cubic tantalum metal (Ta) (Im$\bar{3}$m), substitutional Zr (Zr$_{Ta}$), Zr doping level: 12.5% / r2SCAN / DOS within ~0.4 eV of E$_F$: 1.337 states/eV per atom
orthorhombic NbVN$_2$ (niobium vanadium nitride) (Pmm2), neutral interstitial O (O$_{i}$), 32-atom host supercell / r2SCAN / DOS within ~0.4 eV of E$_F$: 0.188 states/eV per atom
monoclinic Sn$_4$S$_5$Te$_2$Se (Cm) / PBE+D3(BJ) / DOS within ~0.4 eV of E$_F$: 0.154 states/eV per atom
orthorhombic TaWGe$_2$Si$_2$ (Amm2) / PBEsol / DOS within ~0.4 eV of E$_F$: 0.272 states/eV per atom
WC-type niobium mononitride (P$\bar{6}$m2), neutral interstitial O (O$_{i}$), 36-atom host supercell / PBEsol / DOS within ~0.4 eV of E$_F$: 0.118 states/eV per atom
tetragonal Ta$_3$NbC$_4$ (tantalum niobium carbide) (I4/mmm), neutral vacant C site (Va$_{C}$) (next to 1 Nb and 5 Ta), 32-atom host supercell / PBE / DOS within ~0.4 eV of E$_F$: 0.325 states/eV per atom
triclinic MoReS$_2$Se$_2$ (P1), neutral interstitial S (S$_{i}$), 24-atom host supercell / rev-vdW-DF2 (remark: doubtful: the cells may differ in a second way, such as a distortion that only some of them made, so their differences needn't come from the stated change) / DOS within ~0.4 eV of E$_F$: 0.313 states/eV per atom
tetragonal AgTa$_2$Sb$_3$ (silver tantalum antimonide) (P$\bar{4}$m2), substitutional Pt on the Ag site (Pt$_{Ag}$), sublattice concentration 1/4 / r2SCAN / DOS within ~0.4 eV of E$_F$: 0.488 states/eV per atom
B2 AuMg (Pm$\bar{3}$m), neutral vacant Au site (Va$_{Au}$), 32-atom host supercell / PBEsol / DOS within ~0.4 eV of E$_F$: 0.280 states/eV per atom
HfTiSSe3 (P3m1) / optB88-vdW / DOS within ~0.4 eV of E$_F$: 0.201 states/eV per atom
hexagonal TiFe$_6$Ge$_6$ (titanium iron germanide) (P6/mmm), substitutional Si on the Ge site (Si$_{Ge}$) (site 1 of 3), Si doping level: 5.56% / WC / DOS within ~0.4 eV of E$_F$: 0.843 states/eV per atom / electron spin polarization in an energy window around E$_F$: -15.58 % / net magnetic moment of the simulation cell (spin only): 35.53 μB / maximum local spin moment: 1.958 μB
trigonal Ta$_2$W$_2$CN$_3$ (P3m1), substitutional O on the N site (O$_{N}$) (next to 6 W), sublattice concentration 1/12 / r2SCAN / DOS within ~0.4 eV of E$_F$: 0.230 states/eV per atom
L21 FeCo$_2$In, substitutional Cu on the Co site (Cu$_{Co}$), sublattice concentration 1/16 / PBEsol (remark: doubtful: the average over energy may be far from the value at the Fermi level itself, and can even change the other way) / DOS within ~0.4 eV of E$_F$: 0.635 states/eV per atom / electron spin polarization in an energy window around E$_F$: -35.31 %
trigonal SnSi$_7$ (tin silicide) (P3m1) / PBEsol / DOS within ~0.4 eV of E$_F$: 0.094 states/eV per atom
trigonal WSiC$_2$ (P3m1), neutral antisite Si on the W sublattice (Si$_{W}$) (site 2 of 3), 48-atom host supercell / PBE / DOS within ~0.4 eV of E$_F$: 0.360 states/eV per atom
orthorhombic Ag$_5$CuGe$_2$ (silver copper germanide) (Pmm2), substitutional Zn on the Ge site (Zn$_{Ge}$) (site 1 of 2), Zn doping level: 12.5% / vdW-DF / DOS within ~0.4 eV of E$_F$: 0.290 states/eV per atom
Ti3CrN4 (P4/mmm) / r2SCAN / DOS within ~0.4 eV of E$_F$: 0.369 states/eV per atom / electron spin polarization in an energy window around E$_F$: 1.93 % / maximum local spin moment: 2.699 μB
cubic dirhodium phosphide (Rh$_2$P) (Fm$\bar{3}$m), neutral vacant P site (Va$_{P}$), 24-atom host supercell / PBEsol / DOS within ~0.4 eV of E$_F$: 0.560 states/eV per atom
monoclinic TiPt$_3$SSe$_7$ (Pm) / r2SCAN+D3(BJ) / DOS within ~0.4 eV of E$_F$: 0.164 states/eV per atom
rhombohedral intermetallic PdAu (R$\bar{3}$m), substitutional Ag on the Au site (Ag$_{Au}$), sublattice concentration 1/16 / PBEsol (remark: doubtful) / DOS within ~0.4 eV of E$_F$: 0.645 states/eV per atom
hexagonal Pt$_6$TaGeSi (P$\bar{6}$) / PBEsol / DOS within ~0.4 eV of E$_F$: 0.362 states/eV per atom
rhombohedral Hf$_3$Zr$_2$N$_5$ (hafnium zirconium nitride) (R$\bar{3}$m), neutral vacant Hf site (Va$_{Hf}$) (site 1 of 2), 40-atom host supercell / r2SCAN+rVV10 / DOS within ~0.4 eV of E$_F$: 0.273 states/eV per atom
trigonal TiSSe (P3m1), substitutional Cl on the Se site (Cl$_{Se}$) (site 3 of 3), sublattice concentration 1/12 / optB88-vdW / DOS within ~0.4 eV of E$_F$: 0.306 states/eV per atom
rhombohedral Hf$_2$ZrTi$_2$N$_5$ (hafnium zirconium titanium nitride) (R$\bar{3}$m), substitutional C on the N site (C$_{N}$) (next to 6 Hf), C doping level: 5% / PBEsol / DOS within ~0.4 eV of E$_F$: 0.347 states/eV per atom
tetragonal ZrTi$_2$N$_3$ (zirconium titanium nitride) (I4/mmm), substitutional Pb on the Ti site (Pb$_{Ti}$), sublattice concentration 1/10 / LDA / DOS within ~0.4 eV of E$_F$: 0.381 states/eV per atom
trigonal GaAlNAs (P3m1), neutral interstitial As (As$_{i}$), 36-atom host supercell / PBEsol / DOS within ~0.4 eV of E$_F$: 0.130 states/eV per atom
cubic Sc$_4$Ir$_7$Si$_6$ (scandium iridium silicide) (Im$\bar{3}$m) / PW91 / DOS within ~0.4 eV of E$_F$: 0.421 states/eV per atom
hexagonal intermetallic Be$_5$Hf (P6/mmm) / PBE / DOS within ~0.4 eV of E$_F$: 0.230 states/eV per atom
rhombohedral Al$_2$PBi (R3m) / PBE / DOS within ~0.4 eV of E$_F$: 0.091 states/eV per atom
cubic Laves phase ScAl$_2$, neutral vacant Al site (Va$_{Al}$), 24-atom host supercell / PBEsol / DOS within ~0.4 eV of E$_F$: 0.707 states/eV per atom
cubic MgCd$_3$O$_4$ (magnesium cadmium oxide) (Pm$\bar{3}$m) / revTPSS / DOS within ~0.4 eV of E$_F$: 0.028 states/eV per atom
rhombohedral GST-124 (GeSb$_2$Te$_4$) (R$\bar{3}$m), substitutional In on the Ge site (In$_{Ge}$), sublattice concentration 1/4 / rev-vdW-DF2 / DOS within ~0.4 eV of E$_F$: 0.448 states/eV per atom